Computed values

Formula	Symmetry	Functional	V/N [Å³/atom]
MgSnZnO3	P3m1	r²SCAN	14.8